First-principles data

crystal; system; functional; remark; enthalpy relative to the separated reactants at 298 K [kJ/mol]
post-reactive complex in the gas-phase abstraction reaction of WF6 with CH3 to give WF5 and CH3F; multiplicity: doublet; PW6B95-D3(BJ)//ωB97X-D3(BJ); "not checked against measurements; strong spin-orbit coupling is left out"; -33.3
pre-reactive complex in the gas-phase insertion reaction of ZrCl4 with SiCl2 to give Zr(SiCl3)Cl3; singlet state; PW6B95-D3(BJ)//ωB97X-D3(BJ); not checked against measurements; -75.4
pre-abstraction complex for ScCl3 + SiCl3 → ScCl2 + SiCl4 (gas phase); multiplicity: doublet; r2SCAN-D4//ωB97X-D3(BJ); not checked against measurements; -66.2
the reactant complex of the gas-phase reaction HN(CH3)2 + cyclo[OSiH2OSiH2OSiH2] → CH3N(CH3)SiH2OSiH2OSiH2OH; "singlet; second reactant: a molecular model of a siloxane ring of three Si; surface modeled: silica"; PBE0-D3(BJ)//ωB97X-D3(BJ); not checked against measurements; -34.3
the product complex of the gas-phase ligand exchange RuCl4 + AlH3 → RuHCl3 + AlH2Cl; singlet; PW6B95-D3(BJ)//ωB97X-D3(BJ); "not checked against measurements; a ground state's spin is unsure"; -304.0
complex of GaClF2 with Al(CH3)2F formed when GaF3 and Al(CH3)2Cl exchange ligands in the gas phase; singlet state; PW6B95-D3(BJ)//ωB97X-D3(BJ); not checked against measurements; -235.8
entrance-channel complex of the gas-phase CuCl + N2H4 → Cu(NH2)2Cl oxidative addition; singlet state; PW6B95-D3(BJ)//ωB97X-D3(BJ); not checked against measurements; -153.3
gas-phase ligand-exchange intermediate (reactants ScBr3 + AlCl3, products ScBr2Cl + AlBrCl2); singlet, both breaking and forming bonds present; ωB97M-V//ωB97X-D3(BJ); not checked against measurements; -156.9
entrance-channel complex of the gas-phase TaF5 + HCOOH → Ta(HCOO)F4 + HF protolysis; singlet state; PBE0-D3(BJ)//ωB97X-D3(BJ); not checked against measurements; -105.2
entrance-channel complex of the gas-phase Mo(CO)5 + HCl → MoHCl(CO)5 oxidative addition; singlet state; PW6B95-D3(BJ)//ωB97X-D3(BJ); not checked against measurements; -51.9
reactant complex of the gas-phase protolysis Rh(C2H4)2(acac) + HCOOH → Rh(C2H4)2(HCOO) + Hacac; "singlet; Hacac: acetylacetone (enol), acac: acetylacetonate"; r2SCAN-D4//ωB97X-D3(BJ); not checked against measurements; -36.6
pre-reactive complex for MoF6 + cyclo-(NHSiH2NHSiH2) → Mo(NHSiH2NHSiH2F)F5 (gas phase); "singlet; second reactant: a molecular model of a silazane ring of two Si; surface modeled: silicon nitride"; PW6B95-D3(BJ)//ωB97X-D3(BJ); "not checked against measurements; a structure keeps a stray imaginary mode"; -39.1
reactant complex of the gas-phase protolysis Cu(acac)2 + HCl → Cu(acac)Cl + Hacac; "doublet; Hacac: acetylacetone (enol), acac: acetylacetonate"; r2SCAN-D4//ωB97X-D3(BJ); not checked against measurements; -34.6
gas-phase ligand-exchange intermediate (reactants B(CH3)3 + BH3, products BH(CH3)2 + BH2CH3); singlet, both breaking and forming bonds present; PW6B95-D3(BJ)//ωB97X-D3(BJ); not checked against measurements; -84.6
gas-phase SiHCl3···Al(C2H5)3 adduct formed prior to ligand exchange to SiHCl2CH2CH3 and Al(C2H5)2Cl; singlet state; PW6B95-D3(BJ)//ωB97X-D3(BJ); not checked against measurements; -27.3
gas-phase AlCl3···Al(C2H5)3 adduct formed prior to ligand exchange to Al(C2H5)Cl2 and Al(C2H5)2Cl; singlet state; PBE0-D3(BJ)//ωB97X-D3(BJ); not checked against measurements; -59.7
product complex of the gas-phase protolysis Ti(N(CH3)2)4 + HCOOH → Ti(N(CH3)2)3(HCOO) + HN(CH3)2; singlet state; PBE0-D3(BJ)//ωB97X-D3(BJ); not checked against measurements; -120.5
the reactant complex of the gas-phase protolysis Co(tmeda)Cl2 + HCOOH → Co(tmeda)(HCOO)Cl + HCl; "quartet; tmeda: tetramethylethylenediamine"; r2SCAN-D4//ωB97X-D3(BJ); not checked against measurements; -55.7
post-reactive complex in the gas-phase abstraction reaction of IrF6 with SiCl3 to give IrF5 and SiCl3F; spin multiplicity 3; PBE0-D3(BJ)//ωB97X-D3(BJ); "not checked against measurements; strong spin-orbit coupling is left out"; -387.3
pre-reactive complex for MoCl5 + cyclo-(OSiH2OSiH2) → Mo(OSiH2OSiH2Cl)Cl4 (gas phase); "doublet; second reactant: a molecular model of a siloxane ring of two Si; surface modeled: silica"; ωB97M-V//ωB97X-D3(BJ); not checked against measurements; -84.5
product complex of the gas-phase reaction Si(CH3)3(N(CH3)2) + B(OH)(OSiH3)2 → Si(CH3)3(OB(OSiH3)2) + HN(CH3)2; "singlet; second reactant: a molecular model of boron's hydroxyl; surface modeled: silica"; PBE0-D3(BJ)//ωB97X-D3(BJ); not checked against measurements; -115.3
gas-phase ligand-exchange intermediate (reactants Al(CH3)2Cl + Al(C2H5)3, products Al(C2H5)(CH3)2 + Al(C2H5)2Cl); singlet, both breaking and forming bonds present; r2SCAN-D4//ωB97X-D3(BJ); not checked against measurements; -104.8
the reactant complex of the gas-phase reaction MoOCl4 + cyclo[OSiH2OSiH2] → MoO(OSiH2OSiH2Cl)Cl3; "singlet; second reactant: a molecular model of a siloxane ring of two Si; surface modeled: silica"; PBE0-D3(BJ)//ωB97X-D3(BJ); not checked against measurements; -73.7
reactant-side complex in the gas-phase protolytic ligand exchange WCl5 + (CH3)3CNH2 → W((CH3)3CNH)Cl4 + HCl; multiplicity: doublet; PBE0-D3(BJ)//ωB97X-D3(BJ); "not checked against measurements; strong spin-orbit coupling is left out"; -128.1
gas-phase MoCl5···SiH(CH3)3 adduct formed prior to ligand exchange to MoHCl4 and SiCl(CH3)3; multiplicity: doublet; r2SCAN-D4//ωB97X-D3(BJ); not checked against measurements; -40.4
gas-phase RuCl2(CO)3···AlH3 adduct formed prior to ligand exchange to RuHCl(CO)3 and AlH2Cl; singlet state; PBE0-D3(BJ)//ωB97X-D3(BJ); not checked against measurements; -67.6
gas-phase MoBr4···Al(CH3)2Cl adduct formed prior to ligand exchange to MoBr3Cl and Al(CH3)2Br; spin multiplicity 3; ωB97M-V//ωB97X-D3(BJ); not checked against measurements; -32.4
the reactant complex of the gas-phase insertion AlF3 + SiCl2 → Al(SiCl2F)F2; singlet; r2SCAN-D4//ωB97X-D3(BJ); not checked against measurements; -121.3
reactant complex of the gas-phase oxidative addition Ir(acac)(CO) + HI → IrH(acac)I(CO); "singlet; acac: acetylacetonate"; r2SCAN-D4//ωB97X-D3(BJ); not checked against measurements; -125.1
the product complex of the gas-phase ligand exchange WOF4 + Zn(C2H5)2 → WO(C2H5)F3 + Zn(C2H5)F; singlet; r2SCAN-D4//ωB97X-D3(BJ); not checked against measurements; -83.5
reactant complex of the gas-phase oxidative addition Ru(tmm)(CO)2 + HI → RuH(tmm)I(CO)2; "singlet; tmm: trimethylenemethane"; ωB97M-V//ωB97X-D3(BJ); not checked against measurements; -78.6
gas-phase ligand-exchange intermediate (reactants IrF6 + Al(C2H5)3, products Ir(C2H5)F5 + Al(C2H5)2F); quartet, whose only reacting bonds are the old Ir-F and the new Al-F; PW6B95-D3(BJ)//ωB97X-D3(BJ); "not checked against measurements; strong spin-orbit coupling is left out"; -350.0